First-principles data

hybrid DFT (HSE06) run on V_O near the SiO2/Si0.75Ge0.25(001) interface, Si0.75Ge0.25 strained to Si, 2.7 Å deep in the a-SiO2 layer measured from interface 1, bonded to 2 Si (remark: one site in one model; one charge is only metastable; this method missed its lab check) finished: transition level above valence band of Si0.75Ge0.25 (+1/0) = -2.93 eV, transition level below conduction band of Si0.75Ge0.25 (+1/0) = 3.84 eV, transition level above valence band of amorphous SiO2 (+1/0) = 0.98 eV, transition level below conduction band of amorphous SiO2 (+1/0) = 6.50 eV